Simulation summary

Task: estimate the LAK on r2SCAN geometries result for a Ga atom (neighbours O at 1.82, 1.83, 1.86 and 1.93 Å; nearest metal Ga at 3.03 Å; 4.93 Å from the defect) at an O vacancy (charge +1; the missing O was bonded to 2 Ga and 1 Zn; nearest metals Ga at 1.9 Å, Zn at 2.0 Å, Ga at 2.2 Å, Ga at 3.2 Å and Ga at 3.5 Å) in amorphous Ga-Zn oxide (Ga:Zn = 2:1) (remark: not checked against measurements; a learned potential made the glass; the isotropic part lacks core polarization; this form is never the stable one in HSE06).
Answer: isotropic hyperfine parameter for ⁶⁹Ga 47.1 MHz, smallest-magnitude ⁶⁹Ga A-tensor principal value 45.0 MHz, intermediate-magnitude principal value of the ⁶⁹Ga hyperfine tensor 45.7 MHz and principal ⁶⁹Ga HFCC (largest in magnitude) 50.6 MHz

Task: estimate the HSE06 on r2SCAN geometries result for an In atom (neighbours O at 2.08, 2.13, 2.21, 2.21 and 2.27 Å; nearest metal Zn at 3.30 Å; 5.21 Å from the defect) at an O vacancy holding two H (charge +1; as H2; the missing O was bonded to 2 In, 1 Ga and 1 Zn; nearest metals Ga at 2.0 Å, Zn at 2.6 Å, In at 2.8 Å, In at 3.1 Å and In at 3.6 Å) in amorphous In-Ga-Zn oxide (In:Ga:Zn = 3:2:1) (remark: a learned potential made the glass; it may ionize in a larger cell; this form is never the stable one in HSE06).
Answer: spin-up minus spin-down s-electron count in the atomic PAW sphere 0.014 electrons, p-electron spin moment of the atom within its PAW sphere 0.006 electrons and net spin of d character in the atom's projector augmented-wave sphere 0.001 electrons